Computed values

Formula, Space group, Functional, ΔHf [eV/atom]
CeLaSb, "I4/mmm, No. 139", DFT (PBE), -0.89
Ga₂SrTe₄, "Cccm, No. 66", r2SCAN+rVV10, -0.88
AlV2S4, I41md, DFT (r2SCAN), -1.28
LiBa2ScO4, Cmc21, DFT (PBE), -2.69